Simulation summary

* *CH3CHCH → *CH3CCH + *H on NiAl(100) (Al-terminated): RPBE//rev-vdW-DF2 (remark: not checked against measurements) ΔE_rxn (species adsorbed separately) -0.32 eV
* surface reaction SiHCl3* → SiHCl2* + Cl* over Si-terminated CoSi2(111) with a preadsorbed ethylcyclopentadienyl density of 3.4 per nm², 1.49 nm² cell: rev-vdW-DF2 (remark: not checked against measurements; the layer rearranges into a lower form than its reference; the layer has a lower arrangement that the search missed) ΔE_rxn (species adsorbed separately) -0.10 eV